With hybrid DFT (HSE06), we obtain for a Cu interstitial in ordered Mg₀.₂₅Zn₀.₇₅Se (space group P4̄3m) (atomically ordered alloy) (remark: a lower state may be missing; this method missed its lab check) a highest stable defect charge state of 1 e and a lowest thermodynamically stable charge state of 0.00 e.

Calculations on Ge incorporated on the As sublattice in luzonite-type Ga₀.₇₅Al₀.₂₅As (atomically ordered alloy) with DD-RSH-CAM (remark: this method missed its lab check) yield a highest stable defect charge state of 0.00 e and a lowest thermodynamically stable charge state of -1 e.

Calculations on N incorporated on the Te sublattice in sphalerite-type CdTe with r2SCAN+rVV10 with HSE06 band edges (remark: this method missed its lab check) yield a highest stable defect charge state of 0.00 e and a lowest thermodynamically stable charge state of -1 e.

Calculations on Ce incorporated on the Ta sublattice in Aurivillius-phase Ta₂Bi₂SrO₉ (space group Cmc2₁) with DD-RSH-CAM (remark: not checked against measurements) yield a highest stable defect charge state of 1 e and a lowest thermodynamically stable charge state of -1 e.